Simulation summary

| Formula | Case | Functional | Remark | Surface energy γ (mean of both faces) [J m⁻²] | Total energy relative to the bulk m-phase (P21/c) [meV per cation] |
|---|---|---|---|---|---|
| polar o-phase (Pca21) HfO<sub>2</sub> (010) film with 6 layers of metal ions and vacuum on both sides | 1 × 2 surface unit cell, both faces bare, polar direction [001] | one-shot HSE06 on r2SCAN+rVV10 orbitals and geometries | not checked against measurements; it may have no barrier to the lower form; only metastable | 1.93 | 601.2 |